{"compound": "Al(CH3)3 adsorbed on the Al/Ni termination of NiAl(110)", "method": "rev-vdW-DF2", "shortest bond from adsorbate Al to surface Ni [Å]": 2.67, "shortest bond from adsorbate Al to surface Al [Å]": 2.71, "shortest bond from adsorbate C to surface Al [Å]": 2.20, "longest Al-C bond length within the adsorbate [Å]": 2.20}